First-principles data

Within r2SCAN, substitutional carbon (C_O) near the interface in an amorphous SiO2-on-InGaZnO4 stack, both layers amorphous (6.4 Å into the a-InGaZnO4 from interface 2) (remark: one site in one model; one charge is only metastable; includes a wider rearrangement of the stack; an unsure charge correction; the same calculation in HSE06 missed its lab check) is found to have a +4/+3 CTL referenced to the VBM of amorphous InGaZnO4 of 2.58 eV.
substitutional nitrogen (N_O) near the interface in an amorphous Al2O3-on-InGaZnO4 stack, both layers amorphous (5.2 Å from interface 2 in a-Al2O3, coordinated by 3 Al) was studied in HSE06 (remark: one site in one model; a nearby site is lower; a lower state of another sort isn't counted; includes a wider rearrangement of the stack; not converged with the cell's size; an unsure charge correction; this method missed its lab check), where its +5/+4 CTL referenced to the VBM of amorphous InGaZnO4 equals 1.36 eV, its depth of the (+5/+4) defect level below the conduction band edge of amorphous InGaZnO4 equals 1.26 eV, its +5/+4 CTL referenced to the VBM of amorphous Al2O3 equals 1.05 eV, its depth of the (+5/+4) defect level below the conduction band edge of amorphous Al2O3 equals 4.39 eV, its +4/0 CTL referenced to the VBM of amorphous InGaZnO4 equals 2.31 eV and its depth of the (+4/0) defect level below the conduction band edge of amorphous InGaZnO4 equals 0.32 eV.